Computed values

the gas-phase reaction MoOCl4 + Si(OOH)(OSiH3)3 → MoO(OOSi(OSiH3)3)Cl3 + HCl (second reactant: a molecular model of a hydroperoxide; surface modeled: silica) was studied in ωB97X-D3(BJ), where its activation entropy at 298 K and 1 bar (from separated reactants, singlet path) equals -204.8 J/(mol K) and its zero-point contribution to the activation enthalpy (from separated reactants, singlet path) equals -10.1 kJ/mol.
Within HSE06 on r²SCAN geometries, an H atom (neighbours Zn at 1.74 Å (which has 3 O), In at 1.97 Å (4 O); nearest O at 2.68 and 2.78 Å) at an O vacancy holding one H (charge -1; as H on metal; the missing O was bonded to 1 In and 2 Zn; nearest metals Zn at 1.9 Å, In at 2.2 Å, Zn at 2.4 Å, Ga at 3.0 Å and Zn at 3.5 Å) in a-InGaZnO4 (remark: such values missed their lab check, which had only other elements; a learned potential made the glass; metals trap two of the electrons, and in HSE06 such forms are almost never as stable as charge +1) is found to have a quadrupole coupling C_Q of ²H of 0.059 MHz and a field-gradient asymmetry η of 0.08.
Within RPBE on rescaled rev-vdW-DF2 geometries, Ag in place of one Ti atom 4.7 Å below the Si-terminated C54-TiSi2(111) surface (axes a < b < c) (remark: the same calculation in rev-vdW-DF2 missed its lab check on pure metals; the clean surface is partly reconstructed) is found to have a substitution energy (Ag taken from solid Ag, Ti returned to solid Ti) of 3.41 eV.
Sn(i) in hexagonal lanthana (most stable configuration on the diffusion path) was studied in r2SCAN (remark: a rival form or path lies close; not checked against measurements), where its relaxation volume (charge +4, Fermi level at the valence band top) equals 36.0 Å³ and its relaxation volume (charge +4, Fermi level at the conduction band bottom) equals 37.2 Å³.
Within PBEsol, the band of the rock of NH2 bonded to Si (the highest in wavenumber of 3 such; one mode per cell) at the reacting site after the step N-H* + Hf(NMe2)4 → N-Hf(NMe2)3* + HNMe2 on β-Si3N4(0001) (NH2: 6.0 nm⁻², NH: 6.0 nm⁻²) (supercell cross-section 1.5 nm²) (remark: not checked against measurements; the product may have lower forms; rough, from few k-points) is found to have an infrared intensity (per cell, summed over both in-plane directions) of 130 km/mol.
Within HSE06 (partly with r²SCAN force constants) + T-matrix, Cr on C's site in 4H-SiC [P63mc] (4H polytype, quasi-cubic (k) C site, charge +1, 3 unpaired electrons, Cr relaxed off the site, like an interstitial beside a vacancy) (remark: not checked against measurements; the defect's scattering is probably a little low; a weak resonance can come from the cell's size; leaves out scattering by the defect's spin or reorientation; from a small supercell, whose images affect the defect strongly) is found to have a resonant phonon-scattering frequency of 4.5 THz.
the loss of H⁺ from [Ga(C2O4)(H2O)4]⁺ to give [Ga(C2O4)(OH)(H2O)3] in water (ligand, in any protonation state: oxalate) was studied in LC-ωPBE-D3(BJ)/SMD//B3LYP-D4 with no outer waters and a literature proton hydration energy (remark: the same calculation in ωB97M-V/SMD missed its lab check; the method's mean absolute error on like measurements is 4.1 log units), where its pKa at 25 °C equals 0.9.
the elementary step CCCCC* → CCCC* + C* on Al3Ti(110) with Al termination was studied in r²SCAN+rVV10//rev-vdW-DF2 (remark: not checked against measurements), where its reaction energy (each species adsorbed separately) equals 0.78 eV.
the reaction Hf(Cp)* + H* → Hf* + CpH* on Si-terminated HfSi(210) (axes b < c < a) was studied in rev-vdW-DF2 (remark: this method puts whole depositions too far uphill), where its reaction energy (each species adsorbed separately) equals 2.15 eV.
the gas-phase reaction Zn(iPr-amd)2 + H2O → Zn(OH)(iPr-amd) + HiPr-amd (iPr-amd: N,N'-diisopropylacetamidinato) was studied in ωB97M-V//PBE0-D3(BJ) (remark: not checked against measurements), where its reaction enthalpy at 298 K equals 49.3 kJ/mol, its Gibbs energy of reaction at 298 K and 1 bar equals 32 kJ/mol, its Gibbs energy of reaction at 500 K and 1 bar equals 17 kJ/mol and its Gibbs energy of reaction at 700 K and 1 bar equals 2 kJ/mol.
Within rev-vdW-DF2 with HSE06 band edges, O(i) in wurtzite cadmium selenide (μi = μi(pure element) for every species) (remark: a lower state may be missing; not checked against measurements) is found to have a formation energy with Fermi level in mid gap of 0.07 eV and a most stable charge with Fermi level in mid gap of 0.00 e.
a two-atom system of uncharged Al and Pt in free space (ΔE = E_pair − ΣE_atom, lowest electronic state identified) was studied in scalar-relativistic PBE0 (remark: not checked against measurements), where its interaction energy (0.25 Å apart) equals 9506.4 eV, its interaction energy (0.3 Å apart) equals 6079.2 eV, its interaction energy (0.35 Å apart) equals 4087.2 eV, its interaction energy (0.4 Å apart) equals 2851.0 eV, its interaction energy (0.45 Å apart) equals 2031.6 eV and its interaction energy (0.5 Å apart) equals 1471.0 eV.